LaSbTe in Pnma by r²SCAN+rVV10 → field gradient Vzz at Sb -46.41 10²¹ V/m², asymmetry η of the gradient at Sb 0.14, frequency of ¹²¹Sb's highest NQR line 182.1 MHz
YLa₃Sb₄Te₄ in Pmm2 by r²SCAN+rVV10 → field gradient Vzz at Sb -46.86 10²¹ V/m², asymmetry η of the gradient at Sb 0.00, frequency of ¹²¹Sb's highest NQR line 184.6 MHz